Compound; System; Theory; Remark; Electric quadrupole interaction constant C_Q(⁶⁷Zn) [MHz]
amorphous Ga-Zn oxide (Ga:Zn = 1:5); Zn atom (bonded to 4 O at 1.90 to 2.06 Å), defect-free, quenched sample 3; HSE06 on r²SCAN geometries; "such values missed their lab check; a learned potential made the glass"; -19.5